Calculated properties

Q: What does revTPSS give for Pd4S [P-421c]?
A: The density is 10.51 g/cc and the DOS(E<sub>F</sub>) is 0.49 per eV per atom.
Experiment gives it a density of 10.27 g/cm³ (single crystal, 298 K).

Task: estimate the HSE06 result for InSI [P21/c].
Answer: calculated energy gap 2.94 eV

Q: What does r2SCANh, of the electrons alone, at long wavelengths give for CaIn<sub>2</sub>O<sub>4</sub> [Pnma, No. 62]?
A: The birefringence is 0.044 and the real part of the refractive index is 1.991.

Task: estimate the r2SCAN+rVV10 result for SrPtAs [P213].
Answer: bulk modulus K 85 GPa

Q: What does r2SCAN give for CuRuY [Imma, No. 74]?
A: The current spin polarisation (positive for majority spin) is 0.00 %, the minimum plasma frequency over all directions is 3.45 eV, the maximum plasma frequency over all directions is 5.43 eV, the electron mean free path–resistivity product λρ_0 is 13.2 10⁻¹⁶ Ω m², the resistivity times electron mean free path along the axis where the product is smallest is 8.0 10⁻¹⁶ Ω m² and the resistivity–mean free path product along the least favorable axis is 19.9 10⁻¹⁶ Ω m².

Q: What does r2SCAN+rVV10 give for 1T-VCl2 [P-3m1]?
A: The V/N is 21.1 Å³ per atom.

Q: What does r2SCAN, intrinsic part, bands filled at 300 K give for Nb<sub>6</sub>PbTe<sub>8</sub> [P-3, No. 147]?
A: The collinear spin Hall conductivity from r2SCAN with spins parallel to the spin current is 146 ħ/e S/cm and the spin Hall conductivity (r2SCAN) is -129 ħ/e S/cm.

Q: What does r2SCAN give for In<sub>3</sub>Mg<sub>2</sub>Pd<sub>3</sub> [P6<sub>3</sub>/mcm, No. 193]?
A: The formation enthalpy is -0.55 eV per atom.

Q: What does r2SCAN give for the (1-10) surface of Ag2CrF8 [P-1]?
A: The surface energy σ is 0.22 J/m2.

Q: What does r2SCAN give for P<sub>3</sub>SbSn<sub>2</sub>Zn<sub>2</sub> [C2, No. 5]?
A: The V/N is 24.6 Å³ per atom.

Q: What does G0W0 from r2SCAN, with spin-orbit coupling where it matters, averaged at 300 K, over all directions give for Ag2SnTe2S [Cmc21]?
A: The mean G₀W₀ electron effective mass is 0.112 m₀.

Task: estimate the r2SCAN result for Au<sub>2</sub>BaMg<sub>5</sub> [Immm, No. 71].
Answer: formation enthalpy -0.46 eV per atom

Q: What does r2SCAN give for Al5Si [P4/mmm]?
A: The room-temperature resistivity is 4.7 micro-ohm cm.

Task: estimate the phonons at Γ and the response to a field (r2SCAN) result for LN-type O<sub>3</sub>SnZn (temperature: 300, bands: hse06, carriers: electrons, doping: 19).
Answer: zero-frequency dielectric constant ε(0) given to AMSET 15.7 and effective phonon energy for polar optical scattering 59 meV

Q: What does PBEsol give for the (0001) surface of Zr2CS MAX phase [P63/mmc]?
A: The electron work function is 5.12 eV.

Q: What does isotropic Eliashberg theory in r2SCAN give for CaSrZn<sub>3</sub> [Cmcm, No. 63]?
A: The T<sub>c</sub> (isotropic Migdal–Eliashberg) is 0.8 K.